1. sodium bismuthate in R3c: PBEsol (remark: doubtful; without LO-TO splitting) highest zone-center phonon frequency 584 cm-1
2. B$_{3}$PSb$_{2}$ in P3m1, +1% equibiaxial strain in (0001): SevenNet-0 (machine-learned potential) volume 16.6 Å³/atom
3. Nb$_{4}$N$_{5}$ in I4/m, -4.5% equibiaxial strain in (100): LDA density of states within about 0.2 eV of the Fermi level 0.239 states/eV per atom
4. HfPbTe2Se2, ultrathin sheet, lattice fixed to that of HfSnTe2Se2: HSE06 (remark: doubtful: this k-mesh is coarse for a metal) work function 5.76 eV